Simulation summary

amorphous SiO2 with 4.1 F per nm², etch step (*O)SiF3 + Cl2(g) → *OCl + SiClF3(g) (Cl2 breaking the last Si-O back bond; once the site has reacted with 1 HF), at a site where one Si atom starts bonded to F at 1.56, F at 1.56, F at 1.57, O at 1.60 Å, 1.45 nm² cell / transition-state theory on rev-vdW-DF2//r²SCAN+rVV10 (remark: r2SCAN+rVV10 missed its lab check on barriers; a lower path may exist; one patch of a glass that a learned potential made; one site of one small amorphous model; the surface is metastable, as it has a lower form) / log10 r (r in s⁻¹ per free site) from the gas phase at 1 Torr, 25 °C: -45.6 / log10 r (r in s⁻¹ per free site) from the gas phase at 1 Torr, 250 °C: -25.1 / log10 r (r in s⁻¹ per free site) from the gas phase at 1 Torr, 600 °C: -14.0 / log10 of the first-order rate constant in s⁻¹ for reaction of the adsorbed reactant at 25 °C: -38.3 / log10 of the first-order rate constant in s⁻¹ for reaction of the adsorbed reactant at 250 °C: -16.9